DFT results

FeCo<sub>2</sub>Pt<sub>3</sub>(110) surface (P4/mmm), 3.8 Å film / DFT (PBEsol) / density of electronic states g(E) within roughly 0.2 eV on either side of the Fermi level 1.267 states/eV per atom / spin polarisation in the vicinity of the Fermi level -67.77 % / largest on-site spin moment 3.081 μ_B
full-Heusler VMn<sub>2</sub>Si / DFT (PBE) / density of electronic states g(E) within roughly 0.2 eV on either side of the Fermi level 0.599 states/eV per atom / mean Fermi speed 2.572 10⁵ m/s / spin polarisation in the vicinity of the Fermi level -59.81 % / largest on-site spin moment 0.670 μ_B
Ca<sub>2</sub>CuO<sub>2</sub>Cl<sub>2</sub> (I4/mmm) / DFT-LDA / density of electronic states g(E) within roughly 0.2 eV on either side of the Fermi level 0.120 states/eV per atom
RuRh<sub>2</sub>Co<sub>2</sub>(110) surface (I4/mmm), 3.7 Å film / DFT (PBEsol) / density of electronic states g(E) within roughly 0.2 eV on either side of the Fermi level 1.476 states/eV per atom / spin polarisation in the vicinity of the Fermi level -36.28 % / largest on-site spin moment 1.940 μ_B
Fe(001) surface (Fm-3m), 9.1 Å film / DFT (PBEsol) (remark: doubtful) / density of electronic states g(E) within roughly 0.2 eV on either side of the Fermi level 1.063 states/eV per atom / spin polarisation in the vicinity of the Fermi level -6.56 % / largest on-site spin moment 2.559 μ_B
monoclinic Cr<sub>3</sub>Se<sub>4</sub>(110) surface, 3.5 Å film / DFT (PBE) / density of electronic states g(E) within roughly 0.2 eV on either side of the Fermi level 0.553 states/eV per atom / spin polarisation in the vicinity of the Fermi level 100 % / largest on-site spin moment 3.337 μ_B
O1-CoO<sub>2</sub> (P-3m1), two-dimensional crystal, 4 layers / r2SCAN+D3(BJ) / density of electronic states g(E) within roughly 0.2 eV on either side of the Fermi level 0.658 states/eV per atom / spin polarisation in the vicinity of the Fermi level -96.96 % / largest on-site spin moment 0.718 μ_B
RuRhAl<sub>2</sub>(110) surface (P4/mmm), 6.3 Å film / DFT (PBEsol) / density of electronic states g(E) within roughly 0.2 eV on either side of the Fermi level 0.792 states/eV per atom
FeB-type TiSi(001) surface, 7.4 Å film / DFT (PBE) / density of electronic states g(E) within roughly 0.2 eV on either side of the Fermi level 1.059 states/eV per atom
rutile VO2 (P42/mnm), (100) surface, 6.8 Å film / DFT (PBE) / density of electronic states g(E) within roughly 0.2 eV on either side of the Fermi level 0.406 states/eV per atom / spin polarisation in the vicinity of the Fermi level 98.96 % / largest on-site spin moment 1.469 μ_B
CoAl, (110) film, about 10 Å thick, with Ti for the outermost Al / DFT (PBE) / density of electronic states g(E) within roughly 0.2 eV on either side of the Fermi level 0.880 states/eV per atom
CoNiGeSi(010) surface (Pmn2<sub>1</sub>), 5.3 Å film / DFT (PBE) / density of electronic states g(E) within roughly 0.2 eV on either side of the Fermi level 1.081 states/eV per atom
CdSnAs<sub>2</sub>(11-20) surface (R-3m), 6.0 Å film / DFT (PBEsol) / density of electronic states g(E) within roughly 0.2 eV on either side of the Fermi level 0.751 states/eV per atom
PbGe(110) surface (F-43m), 9.1 Å film / DFT (PBE) (remark: doubtful) / density of electronic states g(E) within roughly 0.2 eV on either side of the Fermi level 0.176 states/eV per atom
Al2Cu (P-3m1) / DFT (PBE) / density of electronic states g(E) within roughly 0.2 eV on either side of the Fermi level 0.248 states/eV per atom / mean Fermi speed 10.10 10⁵ m/s
CuAl2-type Ta<sub>2</sub>Ni(101) surface (I4/mcm), 7.7 Å film / DFT (PBE) / density of electronic states g(E) within roughly 0.2 eV on either side of the Fermi level 1.204 states/eV per atom
GeSe<sub>2</sub> (P-3m1), two-dimensional crystal, 2 layers / optB88-vdW / density of electronic states g(E) within roughly 0.2 eV on either side of the Fermi level 0.284 states/eV per atom
SrLaCuO<sub>4</sub>(100) surface (I4mm), 9.5 Å film / r2SCAN meta-GGA / density of electronic states g(E) within roughly 0.2 eV on either side of the Fermi level 0.272 states/eV per atom
HfPtGe<sub>2</sub>(100) surface (Pmn2<sub>1</sub>), 7.6 Å film / DFT-LDA / density of electronic states g(E) within roughly 0.2 eV on either side of the Fermi level 0.556 states/eV per atom
AuCuSb<sub>2</sub>, (10-10) slab, about 11 Å thick, with Pb for the outermost Sb / PBE+D3 / density of electronic states g(E) within roughly 0.2 eV on either side of the Fermi level 0.311 states/eV per atom
Ta2VC3 (Immm), (001) surface, 4.6 Å film / DFT (PBEsol) / density of electronic states g(E) within roughly 0.2 eV on either side of the Fermi level 0.721 states/eV per atom
C49 ZrSi<sub>2</sub>(001) surface, 9.1 Å film / DFT (PBE) (remark: doubtful) / density of electronic states g(E) within roughly 0.2 eV on either side of the Fermi level 0.326 states/eV per atom
MnP-type CrP (Pnma) / r2SCAN meta-GGA / density of electronic states g(E) within roughly 0.2 eV on either side of the Fermi level 0.728 states/eV per atom
MgHgS2 (P4/mmm), (110) surface, 10.9 Å film / DFT (PBE) (remark: doubtful) / density of electronic states g(E) within roughly 0.2 eV on either side of the Fermi level 0.171 states/eV per atom